Calculated properties

DFT-r2SCAN run on orthorhombic Ba2SiO4 (Pnma) finished: √⟨u_a²⟩ of O at 298 K = 0.104 angstrom, O rms displacement from equilibrium along b, ⟨u_b²⟩^(1/2), at 298 K = 0.118 angstrom, r.m.s. amplitude of thermal vibration of O along the c-axis at T = 298 K = 0.118 angstrom
r2SCAN+rVV10 run on orthorhombic Ba₃SrS₄ (Cmmm, #65), T = 300 K finished: 50% quantile of the κL-weighted phonon frequency distribution = 36 cm^-1, 90% quantile of the κL-weighted phonon frequency distribution = 96 cm^-1
r2SCAN+SOC run on orthorhombic HgSO₄ (Pmn2₁, #31), positive charge carriers (holes) finished: thermoelectric power (TEP) at 600 K with doping of 1e+18 per cubic centimetre = 776 uV/K, thermoelectric power (TEP) at 600 K with doping of 1e+19 per cubic centimetre = 578 uV/K, thermoelectric power (TEP) at 600 K with doping of 1e+20 per cubic centimetre = 380 uV/K, thermoelectric power (TEP) at 600 K with doping of 1e+21 per cubic centimetre = 185 uV/K
DFT-r2SCAN run on tetragonal Cu₄Si (I4/m, #87) finished: plasma frequency = 7.5 eV, root mean square electron velocity on the Fermi surface = 0.98 ×10⁶ m/s, logarithmic moment ωln of the Eliashberg function = 19 meV, α²F(ω)/ω-weighted RMS phonon energy = 23 meV, electron-phonon coupling constant λ times mean square phonon energy = 140 meV², λ-weighted median phonon energy = 19 meV
DFT-r2SCAN run on triclinic Y₂SiO₄(CO₃) (P-1, #2), T = 600 K finished: Λ_median of heat-carrying phonons = 10 nm, median phonon group velocity (heat-carrying modes) = 3.4 km s⁻¹, median lifetime of heat-carrying phonons = 2.9 ps
HSE06+SOC run on trigonal In₂SeS (P3m1, #156) finished: Sa (undoped, 600 K) = -519 uV/K, Sa (undoped, 900 K) = -370 uV/K, Seebeck tensor component Scc at 600 K without doping = -298 uV/K, Seebeck tensor component Scc at 900 K without doping = -211 uV/K
r2SCAN+U run on tetragonal NiFeTeO₆ (P4₂nm, #102) finished: Ni RMS displacement per axis at 298 K = 0.058 angstrom, Fe RMS displacement per axis at 298 K = 0.064 angstrom, Te RMS displacement per axis at 298 K = 0.053 angstrom, O RMS displacement per axis at 298 K = 0.076 angstrom
r2SCAN+U run on Sm2NiMnO6 (P21/c) finished: vib. free energy (50 K) = 64 meV/atom, vib. free energy (100 K) = 62 meV/atom, vib. free energy (200 K) = 54 meV/atom, vib. free energy (298 K) = 37 meV/atom, vib. free energy (600 K) = -49 meV/atom, vib. free energy (1000 K) = -220 meV/atom
DFT-r2SCAN run on trigonal CsK₂Ho(PO₄)₂ (P-3m1, #164) finished: highest lattice vibrational frequency = 1170 cm^-1, highest long-wavelength LO phonon frequency ωLO = 1170 cm^-1, phonon band centre = 392 cm^-1, Debye temperature θD from the average phonon frequency = 752 K, max. phononic bandgap width = 373 cm^-1, vibrational zero-point energy = 72.9 meV/atom
r2SCAN and HSE06 run on rhombohedral La₆RhO₁₂ (R-3, #148) finished: electronic contribution to the dielectric constant = 5.35, ionic part of the relative permittivity = 21.3, index of refraction (n) = 2.31, linear birefringence = 0.107, sub-bandgap reflectance = 0.157, electronic dipole polarizability = 42.9 Å³ per formula unit
r2SCAN+U run on tetragonal MgTi₂O₄ (I4₁/a, #88) finished: heat capacity per unit mass at 300 K = 0.717 J/g·K
DFT-r2SCAN run on tetragonal Zn₂NF (I-42d, #122) (remark: signs depend on the cell's orientation) finished: SHG tensor component d14 = -2.68 pm/V
DFT-r2SCAN run on cubic Ca₃Ir₄Ge₁₃ (Pm-3n, #223) finished: bulk modulus = 107 GPa
r2SCAN+rVV10 run on alpha-GeS finished: αV/3 at 1000 K = 11.3 ×10⁻⁶ K⁻¹, αV/3 at 1300 K = 11.3 ×10⁻⁶ K⁻¹
r2SCAN+rVV10 run on CuInSe2 (P3m1), at 300 K finished: phononic part of the thermal conductivity for heat flow along the crystallographic a axis = 5.0 W/(m·K), lattice contribution to the b-axis thermal conductivity = 5.0 W/(m·K), c-axis lattice thermal conductivity = 2.6 W/(m·K) [observed: CuInSe2 (I-42d): thermal conductivity 0.086 W/(cm K) (273 K)]
DFT-r2SCAN run on cubic Ba₂AlRuO₆ (Fm-3m, #225) finished: calculated energy band gap = 0.76 eV
r2SCAN and HSE06 run on hexagonal Er₃NiGaS₇ (P6₃, #173) finished: wavenumber ν̃ of the most intense IR line = 210 cm^-1, integrated IR intensity (strongest peak) = 1538 km/mol, sum of IR intensities = 4788 km/mol, ωLO,max = 409 cm^-1
PBEsol+SOC run on CaIrSn2 (Cmcm) finished: plasma frequency along the a axis = 4.4 eV, plasma frequency along the b axis = 3.1 eV, c-axis plasma frequency = 3.3 eV
DFT-r2SCAN run on CaAl4O7 (C2/c) (remark: without LO-TO splitting) finished: highest Γ-point phonon frequency = 945 cm^-1
HSE06+SOC run on cubic BaTe (Pm-3m, #221) finished: Seebeck coefficient S (undoped, DOS scattering, 900 K) = -207 uV/K
DFT-r2SCAN run on monoclinic Bi₇O₅F₁₁ (C2, #5) finished: dimensionless Fröhlich coupling strength for electrons = 3.96, conduction-band polaron binding energy = 202 meV, conduction-band polaron mass = 3.1 m0, average ħω_LO = 48 meV
r2SCAN+rVV10 and r2SCAN run on monoclinic B₂S₂O₉ (C2, #5) finished: C11 = 190 GPa, C12 = 35.6 GPa, C13 = 17.6 GPa, C22 = 140 GPa, C23 = 8.2 GPa, C33 = 34.4 GPa
r2SCAN+SOC run on monoclinic BaP₃ (P2₁/c, #14) finished: Seebeck coefficient S (undoped, DOS scattering, 900 K) = -90 uV/K
r2SCAN+SOC run on orthorhombic Cu₂SnS₃ (Cmc2₁, #36) (remark: The undoped crystal's own electrons and holes change the coefficient by 10 μV/K or more up to 10¹⁹ per cm³ at 300 K, up to 10²⁰ at 600 K and up to 10²⁰ at 900 K, and the second set's often at heavier doping and lower temperature too. Those values, of which some even have their sign reversed, hang on the gap, and on giving electrons and holes the same relaxation time. r2SCAN usually makes a gap too narrow. HSE06 gives these bands a gap of 0.70 eV) finished: a-axis electrical conductivity per relaxation time σ/τ of the undoped material at 300 K = 0.33 ×10¹⁸ per Ω m s, a-axis electrical conductivity per relaxation time σ/τ of the undoped material at 600 K = 1.2 ×10¹⁸ per Ω m s, a-axis electrical conductivity per relaxation time σ/τ of the undoped material at 900 K = 2.3 ×10¹⁸ per Ω m s, relaxation-time-normalized electrical conductivity of the undoped crystal parallel to the b axis at 300 K = 0.55 ×10¹⁸ per Ω m s, relaxation-time-normalized electrical conductivity of the undoped crystal parallel to the b axis at 600 K = 1.7 ×10¹⁸ per Ω m s, relaxation-time-normalized electrical conductivity of the undoped crystal parallel to the b axis at 900 K = 3.2 ×10¹⁸ per Ω m s
r2SCAN+U run on monoclinic Cr₂MoF₈ (C2/m, #12) finished: linear strain along a (%) per 1% increase in volume = 0.45, Δb/b (%) per 1% ΔV/V = 0.18, Δc/c0 in percent at a ΔV/V0 of 1% = 0.35
DFT-r2SCAN run on pyrochlore In₂Si₂O₇, T = 600 K finished: wavenumber below which modes carry 50% of the heat in a polycrystal with 100 nm grains = 241 cm^-1, wavenumber below which modes carry 90% of the heat in a polycrystal with 100 nm grains = 614 cm^-1
HSE06+SOC run on Ba2SiTe4 (P21/m), electrons finished: thermoelectric power (TEP) at 900 K with doping of 1e+18 per cubic centimetre = -639 uV/K, thermoelectric power (TEP) at 900 K with doping of 1e+19 per cubic centimetre = -441 uV/K, thermoelectric power (TEP) at 900 K with doping of 1e+20 per cubic centimetre = -246 uV/K, thermoelectric power (TEP) at 900 K with doping of 1e+21 per cubic centimetre = -82 uV/K
r2SCAN+U run on rhombohedral Sc₂TiVO₆ (R3, #146), T = 300 K finished: lattice contribution to the thermal conductivity = 12 W/(m·K), lattice thermal conductivity κl in the absence of isotopic disorder = 12 W/(m·K), lattice thermal conductivity of a polycrystal with 100 nm grains = 7.2 W/(m·K), lattice thermal diffusivity = 4.3 mm²/s, CV = 2.85 MJ/(m³ K), heat-capacity-weighted relative anharmonic linewidth (% of phonon frequency) = 1.5
DFT-r2SCAN run on hexagonal TbPtIn (P-62m, #189) finished: a-axis resistivity at 300 K = 76 μΩ-cm, electrical resistivity along the c axis at 300 K = 29 μΩ-cm
r2SCAN and HSE06 run on trigonal BaIrSbO₆ (P312, #149) finished: highest thickness-shear piezoelectric coupling K² = 0.6 %, highest transverse thin-film piezoelectric coefficient e31,f = 0.24 C m⁻², energy-harvesting figure of merit FOM_max = 0.53 GPa
HSE06+SOC run on monoclinic Ca₂ZnAsN (P2₁/m, #11), positive charge carriers (holes) finished: thermoelectric power (TEP) at 300 K with doping of 1e+18 per cubic centimetre = 409 uV/K, thermoelectric power (TEP) at 300 K with doping of 1e+19 per cubic centimetre = 220 uV/K, thermoelectric power (TEP) at 300 K with doping of 1e+20 per cubic centimetre = 79 uV/K, thermoelectric power (TEP) at 300 K with doping of 1e+21 per cubic centimetre = 19 uV/K
r2SCAN+U run on monoclinic MnIn₂F₈ (C2/m, #12), T = 300 K finished: median group velocity of heat-carrying phonons along the direction of lowest thermal conductivity = 1.6 km s⁻¹, median lifetime of the phonons responsible for heat conduction along the hardest heat-flow direction = 3.9 ps